CdInAlTe4 (I-4)
functional: PET-MAD-S 1.6 (machine-learned potential)
lowest optical phonon at the zone centre (negative if imaginary): 51.85 cm⁻¹

ScPdSn (F-43m)
functional: MACE-MPA-0 (machine-learned potential)
lowest optical phonon at the zone centre (negative if imaginary): 136.6 cm⁻¹

Ta2V2GeSi (P4mm)
functional: hybrid DFT (HSE06)
lowest optical phonon at the zone centre (negative if imaginary): 97.29 cm⁻¹

YbHgSn (P63mc), -2% biaxial strain in the (0001) plane
functional: DFT (r2SCAN)
lowest optical phonon at the zone centre (negative if imaginary): 56.44 cm⁻¹

Na2LiRhCl6 (R3), +1.6% uniaxial strain along [0001]
functional: DFT (PBEsol)
lowest optical phonon at the zone centre (negative if imaginary): 58.79 cm⁻¹
mean electronic relative permittivity: 3.092
long-wavelength refractive index (mean over directions): 1.758
birefringence (extraordinary less ordinary index): -0.156

Ag2Pt5Cu (I4/mmm)
functional: DFT (PBEsol)
lowest optical phonon at the zone centre (negative if imaginary): 60.16 cm⁻¹
resistivity from phonons at 300 K (in the basal plane): 6.769 μΩ cm
resistivity from phonons at 300 K (along c): 9.454 μΩ cm
electron-phonon coupling constant λ: 0.207
electrons' mean free path at 300 K: 13.65 nm

PbZn3Se2Te2 (Cm)
functional: DFT (PBEsol)
lowest optical phonon at the zone centre (negative if imaginary): 24.62 cm⁻¹

ditungsten nitride (P63/mmc)
functional: hybrid DFT (HSE06)
lowest optical phonon at the zone centre (negative if imaginary): 56.55 cm⁻¹

CrNi2Ag (P4/mmm)
functional: DFT (PBEsol)
lowest optical phonon at the zone centre (negative if imaginary): 105.1 cm⁻¹

TiAuIn2 (P4/mmm), -3.6% uniaxial strain along [001], other dimensions held
functional: DFT (r2SCAN)
lowest optical phonon at the zone centre (negative if imaginary): 64.56 cm⁻¹

GeSiO3 (R-3)
functional: PET-OMat-S (machine-learned potential)
lowest optical phonon at the zone centre (negative if imaginary): 142.0 cm⁻¹

Cu2InAlS4 (I-42m)
functional: PBEsol+U
lowest optical phonon at the zone centre (negative if imaginary): 73.10 cm⁻¹

TiPt2S2Se4 (P3m1)
functional: rVV10
lowest optical phonon at the zone centre (negative if imaginary): 26.86 cm⁻¹

ScGeIO6 (P312)
functional: WC
remark: doubtful: it relaxed to a cell whose proportions differ from the given one's by over 8%
lowest optical phonon at the zone centre (negative if imaginary): 47.26 cm⁻¹

Ti2NbV3N6 (R3)
functional: DFT (PBEsol)
lowest optical phonon at the zone centre (negative if imaginary): 193.2 cm⁻¹
resistivity from phonons at 300 K (in the basal plane): 31.00 μΩ cm
resistivity from phonons at 300 K (along c): 38.18 μΩ cm
electron-phonon coupling constant λ: 0.354
electrons' mean free path at 300 K: 4.323 nm

ZrSi2Ge (I4/mmm)
functional: PET-OMAD-S (machine-learned potential)
lowest optical phonon at the zone centre (negative if imaginary): 109.5 cm⁻¹

Ba2LaRuO6 (R-3), -1% uniaxial strain along [11-20]
functional: DFT (PBEsol)
remark: not the ground state
lowest optical phonon at the zone centre (negative if imaginary): 52.92 cm⁻¹

Rb2MgCl2Br2 (I4/mmm)
functional: DFT (PBEsol)
lowest optical phonon at the zone centre (negative if imaginary): 47.22 cm⁻¹
mean electronic relative permittivity: 2.867
long-wavelength refractive index (mean over directions): 1.693
birefringence (extraordinary less ordinary index): 0.007

HfRu2As2 (I4/mmm)
functional: DFT (PBEsol)
lowest optical phonon at the zone centre (negative if imaginary): 47.95 cm⁻¹

YZnAsO (P4/nmm)
functional: DFT (PBEsol)
lowest optical phonon at the zone centre (negative if imaginary): 58.48 cm⁻¹
mean lattice thermal conductivity at 300 K: 4.941 W/(m K)
lattice thermal conductivity across the c axis at 300 K: 5.974 W/(m K)
mean lattice thermal conductivity at 300 K with a single isotope of each element: 4.965 W/(m K)

ScMnRhPt (F-43m)
functional: DFT (PBEsol)
lowest optical phonon at the zone centre (negative if imaginary): 130.2 cm⁻¹

VFeCoGa (F-43m), +1.6% biaxial strain in the (001) plane
functional: DFT (r2SCAN)
remark: doubtful
lowest optical phonon at the zone centre (negative if imaginary): 203.5 cm⁻¹

CaAgCuSi2 (I-4m2), at 3 GPa
functional: DFT (PBEsol)
lowest optical phonon at the zone centre (negative if imaginary): 113.2 cm⁻¹

NbPt2 (Immm), +1.6% biaxial strain in the (001) plane
functional: DFT (r2SCAN)
lowest optical phonon at the zone centre (negative if imaginary): 96.76 cm⁻¹